{"formula": "alpha-rhombohedral boron", "case": "Cr substitutional (CrB) (7-fold site), sublattice concentration 1/48", "xc": "r²SCAN", "lattice constant a [Å]": 4.987, "lattice constant c [Å]": 12.52, "mean distance from the doped site to its 7 nearest neighbours [Å]": 2.124, "change in volume per atom [%]": 2.063}
{"formula": "Bi4S7Sn", "sg": "P-3m1, No. 164", "case": "P at the S position (PS) (site 2 of 4), sublattice concentration 1/21", "xc": "rVV10", "remark": "doubtful", "substitution energy [eV]": 1.69}
{"formula": "CuSTeY(010) slab", "sg": "P2_1/c, No. 14", "case": "film 3.7 angstroms in thickness", "xc": "HISS+SOC", "theoretical band gap [eV]": 2.84}
{"formula": "Pb5Se2Sn2Te5", "sg": "Cm, No. 8", "case": "Ga at the Pb position (GaPb) (site 5 of 5), sublattice concentration 1/15", "xc": "LDA", "theoretical gap between filled and empty levels [eV]": 0.000}
{"formula": "NbIr", "sg": "P4/mmm", "case": "(101) surface, 6.9 Å film", "measured": "bulk NbIr (phase not stated): band gap 0 eV (a metal, no gap)", "xc": "HSE06", "theoretical band gap [eV]": 0.00}
{"formula": "ordered Cr3Sn0.75Si0.25", "sg": "Fm-3, No. 202", "xc": "HISS", "volume [Å³/atom]": 12.4}
{"formula": "stannite Cu2SiTe4Zn", "sg": "I-42m, No. 121", "case": "Se at the Cu position (SeCu), sublattice concentration 1/10", "xc": "r²SCAN", "substitution energy [eV]": 1.89}
{"formula": "Hf2S8SnZr", "sg": "Pm, No. 6", "case": "two-dimensional crystal, 1L", "xc": "r²SCAN+D3(BJ)", "cleavage energy [J/m2]": 0.31}